| Formula | Symmetry | System | Method | Result |
|---|---|---|---|---|
| PdNiSi | P4/nmm, tetragonal | - | PBEsol | elastic tensor component C$_{33}$ 367.3 GPa; elastic tensor component C$_{44}$ 84.26 GPa; polycrystalline Poisson's ratio ν (Hill average) 0.335; aggregate compressional wave velocity V$_{P}$ 6.020 km s⁻¹; transverse acoustic velocity v$_{T}$ in polycrystalline form 3.000 km s⁻¹; Debye temperature Θ$_{D}$ from the average sound velocity 432.8 K |
| AlSCl | R3m, rhombohedral | - | HSE06+D3 | elastic tensor component C$_{33}$ 19.98 GPa; elastic tensor component C$_{44}$ 3.31 GPa; polycrystalline Poisson's ratio ν (Hill average) 0.267 |
| TiZrS$_{2}$Se$_{2}$ | P$\bar{3}$m1, trigonal | - | r2SCAN+rVV10 | elastic tensor component C$_{33}$ 40.25 GPa; elastic tensor component C$_{44}$ 12.13 GPa; polycrystalline Poisson's ratio ν (Hill average) 0.219 |
| CaNbB$_{4}$ | P6/mmm, hexagonal | - | PBEsol | elastic tensor component C$_{33}$ 363.9 GPa; elastic tensor component C$_{44}$ 168.5 GPa; polycrystalline Poisson's ratio ν (Hill average) 0.132; aggregate compressional wave velocity V$_{P}$ 9.717 km s⁻¹; transverse acoustic velocity v$_{T}$ in polycrystalline form 6.327 km s⁻¹; Debye temperature Θ$_{D}$ from the average sound velocity 950.3 K |
| FeAl6Ge2 | P-62m | - | PBEsol | elastic tensor component C$_{33}$ 152.0 GPa; elastic tensor component C$_{44}$ 47.17 GPa; polycrystalline Poisson's ratio ν (Hill average) 0.264; aggregate compressional wave velocity V$_{P}$ 6.197 km s⁻¹; transverse acoustic velocity v$_{T}$ in polycrystalline form 3.509 km s⁻¹; Debye temperature Θ$_{D}$ from the average sound velocity 463.7 K |
| Sn$_{2}$HgS$_{3}$ | I4/mmm, tetragonal | - | rVV10 | elastic tensor component C$_{33}$ 80.36 GPa; elastic tensor component C$_{44}$ 10.34 GPa; polycrystalline Poisson's ratio ν (Hill average) 0.356; aggregate compressional wave velocity V$_{P}$ 3.640 km s⁻¹; transverse acoustic velocity v$_{T}$ in polycrystalline form 1.721 km s⁻¹; Debye temperature Θ$_{D}$ from the average sound velocity 199.0 K |
| MoRh6Ga | P4/mmm | - | PBEsol | elastic tensor component C$_{33}$ 424.9 GPa; elastic tensor component C$_{44}$ 194.1 GPa; polycrystalline Poisson's ratio ν (Hill average) 0.280; aggregate compressional wave velocity V$_{P}$ 6.238 km s⁻¹; transverse acoustic velocity v$_{T}$ in polycrystalline form 3.451 km s⁻¹; Debye temperature Θ$_{D}$ from the average sound velocity 478.5 K |
| BaMg$_{2}$LaFe | P4/mmm, tetragonal | - | PBEsol | elastic tensor component C$_{33}$ 123.0 GPa; elastic tensor component C$_{44}$ 24.00 GPa; polycrystalline Poisson's ratio ν (Hill average) 0.250; aggregate compressional wave velocity V$_{P}$ 3.843 km s⁻¹; transverse acoustic velocity v$_{T}$ in polycrystalline form 2.220 km s⁻¹; Debye temperature Θ$_{D}$ from the average sound velocity 243.7 K |
| YRu2NiGa4 | R-3m | on the lattice of YCo2NiGa4 | PBEsol | elastic tensor component C$_{33}$ 178.3 GPa; elastic tensor component C$_{44}$ 87.03 GPa; polycrystalline Poisson's ratio ν (Hill average) 0.333; aggregate compressional wave velocity V$_{P}$ 5.424 km s⁻¹; transverse acoustic velocity v$_{T}$ in polycrystalline form 2.712 km s⁻¹; Debye temperature Θ$_{D}$ from the average sound velocity 370.5 K |
| MoSTe | P6$_{3}$mc, hexagonal | - | r2SCAN+D3(BJ) | elastic tensor component C$_{33}$ 62.71 GPa; elastic tensor component C$_{44}$ 20.94 GPa; polycrystalline Poisson's ratio ν (Hill average) 0.209 |
| CuHg$_{2}$GaS$_{4}$ | I$\bar{4}$2m, tetragonal | - | r2SCAN | elastic tensor component C$_{33}$ 93.20 GPa; elastic tensor component C$_{44}$ 28.56 GPa; polycrystalline Poisson's ratio ν (Hill average) 0.355; aggregate compressional wave velocity V$_{P}$ 3.992 km s⁻¹; transverse acoustic velocity v$_{T}$ in polycrystalline form 1.891 km s⁻¹; Debye temperature Θ$_{D}$ from the average sound velocity 225.6 K |
| La2Rh3Al | R-3m | - | HSE06 | elastic tensor component C$_{33}$ 243.4 GPa; elastic tensor component C$_{44}$ 23.67 GPa; polycrystalline Poisson's ratio ν (Hill average) 0.331; aggregate compressional wave velocity V$_{P}$ 4.415 km s⁻¹; transverse acoustic velocity v$_{T}$ in polycrystalline form 2.217 km s⁻¹; Debye temperature Θ$_{D}$ from the average sound velocity 277.1 K |
| AgCuBi | I4/mmm | - | LDA | elastic tensor component C$_{33}$ 134.3 GPa; elastic tensor component C$_{44}$ 18.84 GPa; polycrystalline Poisson's ratio ν (Hill average) 0.380; aggregate compressional wave velocity V$_{P}$ 3.334 km s⁻¹; transverse acoustic velocity v$_{T}$ in polycrystalline form 1.465 km s⁻¹; Debye temperature Θ$_{D}$ from the average sound velocity 184.0 K |
| Mo$_{4}$AlGeC$_{2}$ | P$\bar{6}$m2, hexagonal | lattice parameters set to Nb$_{4}$AlGeC$_{2}$ values | r2SCAN | elastic tensor component C$_{33}$ 245.3 GPa; elastic tensor component C$_{44}$ 76.54 GPa; polycrystalline Poisson's ratio ν (Hill average) 0.269; aggregate compressional wave velocity V$_{P}$ 5.724 km s⁻¹; transverse acoustic velocity v$_{T}$ in polycrystalline form 3.220 km s⁻¹; Debye temperature Θ$_{D}$ from the average sound velocity 437.9 K |
| OsAl$_{2}$B$_{2}$ | P4/mbm, tetragonal | lattice parameters set to FeAl$_{2}$B$_{2}$ values | r2SCAN | elastic tensor component C$_{33}$ 518.5 GPa; elastic tensor component C$_{44}$ 118.2 GPa; polycrystalline Poisson's ratio ν (Hill average) 0.275; aggregate compressional wave velocity V$_{P}$ 7.921 km s⁻¹; transverse acoustic velocity v$_{T}$ in polycrystalline form 4.414 km s⁻¹; Debye temperature Θ$_{D}$ from the average sound velocity 691.0 K |
| Fe2GaSi | P4/mmm | - | PBEsol | elastic tensor component C$_{33}$ 340.5 GPa; elastic tensor component C$_{44}$ 145.5 GPa; maximum site-projected spin moment 0.089 μ_B; polycrystalline Poisson's ratio ν (Hill average) 0.276; aggregate compressional wave velocity V$_{P}$ 7.016 km s⁻¹; transverse acoustic velocity v$_{T}$ in polycrystalline form 3.900 km s⁻¹ |